trigonal hafnium titanium carbide (Hf2TiC3) (space group No. 164) was studied in r²SCAN, for its lowest face, where its surface energy equals 1.80 J/m² and its work function equals 4.26 eV.
rhombohedral bismuth telluride (Bi3Te4) (space group No. 166) was studied in r²SCAN+rVV10, for its lowest face, where its surface energy equals 0.17 J/m² and its work function equals 4.43 eV.
Within r²SCAN, for its lowest face, MgZrBi (space group P4/nmm) is found to have a surface energy of 0.46 J/m² and a work function of 3.81 eV.
monoclinic Sc3SiSe2 (space group No. 15) was studied in r²SCAN, for its lowest face, where its surface energy equals 0.67 J/m² and its work function equals 3.49 eV.
Within r²SCAN, for its lowest face, orthorhombic calcium palladium arsenide (CaPd2As) (space group No. 62) is found to have a surface energy of 0.85 J/m² and a work function of 3.92 eV.
perite BiPbO2Cl was studied in r²SCAN+rVV10, for its lowest face, where its surface energy equals 0.46 J/m² and its ionisation energy of the face equals 6.44 eV.
Within r²SCAN, for its lowest face, LaNi12B6 (space group Cmc21) is found to have a surface energy of 2.18 J/m² and a work function of 4.13 eV.
PbY2O2 (space group I4/mmm) was studied in r²SCAN+rVV10, for its lowest face, where its surface energy equals 0.95 J/m² and its work function equals 3.42 eV.
Ti3InB (space group Pm-3m) was studied in r²SCAN, for its lowest face, where its surface energy equals 1.99 J/m² and its work function equals 4.13 eV.
PbBiNi2O6 (space group R3) was studied in r²SCAN+U, for its lowest face, where its surface energy equals 0.69 J/m² and its work function equals 4.80 eV.
orthorhombic Sr5In2Bi6 intermetallic (space group No. 55) was studied in r²SCAN+rVV10, for its lowest face, where its surface energy equals 0.52 J/m² and its work function equals 3.52 eV.
Within r²SCAN+rVV10, for its lowest face, monoclinic barium magnesium phosphide (Ba2Mg2P3) (space group No. 12) is found to have a surface energy of 0.66 J/m² and an ionisation energy of the face of 3.11 eV.